With HSE06 + one-dimensional multiphonon theory, we obtain for hafnium-site tungsten in ferroelectric orthorhombic HfO2 (total magnetic moment 0 μB for q = +2 and 1 μB for q = +1) (remark: from an extrapolated curve; other routes probably dominate; such values missed their lab check badly, and real capture can be far faster) an electron capture cross section by direct multiphonon emission at room temperature for the defect in charge state +2 of 2.2e-24 cm², an electron capture cross section by direct multiphonon emission at 450 K for the defect in charge state +2 of 3.6e-23 cm², an electron trapping coefficient at room temperature via direct multiphonon emission, trap charge state +2 prior to capture of 1.9e-17 cm³/s and an activation energy of the electron capture cross-section near 300 K, charge state +2 of 0.14 eV.
Calculations on P on Si's site next to interstitial O in α-quartz SiO2 (space group P3221) (net spin 0 μB at charge +1 and 1 μB at charge 0, in a metastable form at charge 0) with HISS + one-dimensional multiphonon theory with HSE06 coupling (remark: a lower electronic state was found; one vibration describes it poorly; such values missed their lab check badly, and real capture can be far faster) yield a direct MPE hole capture cross section at room temperature (initial charge 0) of 6.9e-17 cm².
Calculations on a pair made of gallium-site germanium and a nitrogen vacancy defect in GaN (total magnetic moment 1 μB for q = +1 and 0 μB for q = 0) with DD-r2SCAN + one-dimensional multiphonon theory with HSE06 coupling (remark: other routes probably dominate; such values missed their lab check badly, and real capture can be far faster) yield an electron capture cross section by direct multiphonon emission at room temperature for the defect in charge state +1 of 3.3e-15 cm².
With DD-r2SCAN + one-dimensional multiphonon theory with HSE06 coupling, we obtain for a pair made of an arsenic substitutional and a tellurium substitutional in Si (total magnetic moment 1 μB for q = +2 and 0 μB for q = +1) (remark: it has rearranged away from the named sites; the pair isn't bound at some charges; one vibration describes it poorly; such values missed their lab check badly, and real capture can be far faster) a direct MPE hole capture cross section at room temperature (initial charge +1) of 8.7e-18 cm².